Simulation summary

An O atom (neighbours Ga at 1.80 Å (which has 4 O), Zn at 1.92 Å (4 O), Zn at 1.94 Å (2 O); 2.68 Å from the defect) at an O vacancy (charge 0; the missing O was bonded to 1 Ga and 2 Zn; nearest metals Zn at 1.4 Å, Zn at 1.6 Å, Ga at 1.6 Å, Zn at 3.5 Å and Ga at 3.6 Å) in amorphous InGaZnO4 with a low mass density of 5.24 g cm⁻³ was studied in r2SCAN with a full core hole (remark: such values missed their lab check; a learned potential made the glass), where its O K-edge NEXAFS onset shift referenced to the same atom without the defect equals -0.13 eV and its O K-edge absorption centroid shift relative to the same atom without the defect equals 0.10 eV.